Simulation summary

HSE predicts that the ZnSrO2 (11-20) surface (R-3m) (film thickness 3.8 Å) has an electron affinity of 1.9 eV. HSE predicts that the (110) surface of CsBr2 (I4/mmm) (10.3 Å film) has an electron affinity of 3.1 eV. GGA-PBEsol gives the AlGaAsSb (010) surface (Pmc21) (film thickness 14.4 Å) an electron affinity of 4.3 eV. r²SCAN gives the Zn3CdMgTe5 (100) surface (Imm2) (film thickness 4.4 Å) an electron affinity of 3.1 eV. EV93 predicts that the AuLa3S6 (110) surface (P-1) (film thickness 14.2 Å) (remark: doubtful: the cells may differ in a second way, such as a distortion that only some of them made, so their differences needn't come from the stated change) has an electron affinity of 4.3 eV. r²SCAN+D3(BJ) gives a freestanding sheet of SnGa2I6 (R3) (layer number N = 1) an electron affinity of 3.6 eV. GGA-PBEsol predicts that the SnPb3O6 (11-20) surface (R-3) (film thickness 5.9 Å) has an electron affinity of 3.9 eV. HISS predicts that a freestanding sheet of Ga3SeS2 (Cm) (layer number N = 1) (remark: doubtful) has an electron affinity of 3.2 eV. HSE predicts that the ZnHg2CdS4 (100) surface (I-42m) (film thickness 14.3 Å) has an electron affinity of 5.4 eV. rVV10 gives the SnSrTeO6 (11-20) surface (P312) (film thickness 5.3 Å) an electron affinity of 4.3 eV. rVV10 predicts that a freestanding sheet of SbSeCl (C2/m) (layer number N = 1) has an electron affinity of 5.0 eV. AM05 predicts that the Na3Sr2CaSb2Bi (010) surface (Amm2) (film thickness 7.0 Å) has an electron affinity of 1.8 eV. r²SCAN predicts that the (10-10) surface of Cd2ZnSe3 (P31m) (12.6 Å film) has an electron affinity of 4.2 eV. r²SCAN+D3(BJ) gives the Hg2SiS4 (101) surface (I-42m) (film thickness 15.1 Å) an electron affinity of 4.6 eV. HSE predicts that the (11-20) surface of BaTlSb (P63mc) (9.7 Å film) has an electron affinity of 2.5 eV. GGA-PBEsol gives the Cu2CaSrP2 (11-20) surface (P-3m1) (film thickness 4.0 Å) an electron affinity of 2.7 eV. r²SCAN gives the (11-20) surface of RbKCd2As2 (P-3m1) (11.3 Å film) an electron affinity of 3.2 eV. HISS predicts that the (010) surface of Al2AsSb (Pmc21) (7.2 Å film) has an electron affinity of 3.8 eV. HSE12s predicts that the ordered HgSe0.5Te0.5 (010) surface (Pmn21) (film thickness 9.0 Å) has an electron affinity of 4.3 eV. SCAN+rVV10 gives the Bi2SeO6 (110) surface (Ccce) (film thickness 5.3 Å) an electron affinity of 3.3 eV. DFT-LDA gives the SnPb4S5 (110) surface (I4/m) (film thickness 19.7 Å) an electron affinity of 4.0 eV. r²SCAN predicts that the (100) surface of CoPTe (Pca21) (8.7 Å film) has an electron affinity of 4.7 eV. r²SCAN predicts that the SnPb4Se2Te3 (010) surface (Imm2) (film thickness 6.3 Å) has an electron affinity of 3.1 eV. HISS gives the TiZr2O6 (100) surface (P42/mnm) (film thickness 9.5 Å) an electron affinity of 3.8 eV.